Within rSCAN, GaAl3Sb2As2 (R3m) (remark: doubtful: the gap is so narrow that the bands may be crossed or inverted) is found to have a calculated direct gap Eg,dir of 0.123 eV.
Within PET-OMAD-S (machine-learned potential), Ni2NCl (P-4m2, tetragonal) is found to have a Voigt–Reuss–Hill shear modulus of 14.14 GPa, an E_Hill of 40.41 GPa, a second-order elastic constant C11 of 154.4 GPa, a second-order elastic constant C12 of 21.24 GPa, a second-order elastic constant C13 of 86.29 GPa and a second-order elastic constant C33 of 223.8 GPa.
K3ScF2Cl4 (I4/mmm, tetragonal) was studied in PBE0, where its calculated direct gap Eg,dir equals 6.313 eV.
Within RPBE, Sn (Immm) (remark: doubtful: it includes the strain energy of another functional's geometry) is found to have an energy relative to the β-Sn phase of 46.91 meV per atom.